Calculated properties

compound; space group; case; theory; result; experimental value
Co5S4Br2; #6; -; r²SCAN+rVV10; "density 4.42 g cm⁻³; energy relative to competing phases 91 meV/atom; E_coh 4.10 eV atom⁻¹; total density of states (TDOS) at EF 0.26 per eV per atom"; -
PbLaO2Cl; #63; -; r²SCAN+rVV10; "density 6.98 g cm⁻³; energy relative to competing phases 43 meV/atom; E_coh 5.48 eV atom⁻¹"; -
Th5OsAs4; #129; -; PBE; "density 10.21 g cm⁻³; energy relative to competing phases 36 meV/atom; E_coh 6.31 eV atom⁻¹; total density of states (TDOS) at EF 0.66 per eV per atom"; -
Sm3Pt7Sb4; #12; -; r2SCAN; "density 13.27 g cm⁻³; energy relative to competing phases 28 meV/atom; total density of states (TDOS) at EF 0.44 per eV per atom"; -
AgNiF3; #62; -; r²SCAN+U; "density 6.11 g cm⁻³; energy relative to competing phases -8 meV/atom"; -
Nb4MoB5; #63; -; PBE; "density 7.71 g cm⁻³; energy relative to competing phases 1 meV/atom; E_coh 7.30 eV atom⁻¹; total density of states (TDOS) at EF 0.31 per eV per atom"; -
NaFeF3; R-3; -; r2SCAN; "density 3.55 g cm⁻³; energy relative to competing phases 50 meV/atom; E_coh 4.27 eV atom⁻¹"; -
Na2CuNiCl6; #14; -; r²SCAN+rVV10; "density 3.22 g cm⁻³; energy relative to competing phases 43 meV/atom; E_coh 3.31 eV atom⁻¹"; -
InNbO3; #1; no spin; r2SCAN; "density 5.63 g cm⁻³; E_coh 5.77 eV atom⁻¹"; -
tungstic oxide (WO3); #161; -; optB86b-vdW; density 7.31 g cm⁻³; WO3 (P21/c): density 7.16 g/cm³
thallium cadmium trifluoride (TlCdF3); #62; -; r²SCAN+rVV10; "density 7.74 g cm⁻³; energy relative to competing phases 30 meV/atom; E_coh 3.52 eV atom⁻¹"; TlCdF3 (perovskite (cubic), Pm-3m): density 7.309 g/cm³ (298 K, X-ray)
diarsenic trioxide (As2O3); #43; -; r²SCAN+rVV10; "density 4.11 g cm⁻³; energy relative to competing phases 35 meV/atom; E_coh 4.20 eV atom⁻¹"; As2O3 (phase not stated): density 3.86 g/cm³ (printed as specific gravity), cohesive energy 4.16 eV per atom (heats of formation)
Mg2HfTiO6; R3; -; r2SCAN; "density 5.69 g cm⁻³; energy relative to competing phases 33 meV/atom; E_coh 6.47 eV atom⁻¹"; -
Rb2BeO2; Ibam; -; r2SCAN; "density 4.14 g cm⁻³; energy relative to competing phases 91 meV/atom; E_coh 4.06 eV atom⁻¹"; -
sodium ferrate(V) (Na3FeO4); #121; -; r²SCAN+U; density 2.86 g cm⁻³; -
CsAuS3; #14; -; r²SCAN+rVV10; "density 4.96 g cm⁻³; energy relative to competing phases 22 meV/atom; E_coh 3.32 eV atom⁻¹"; -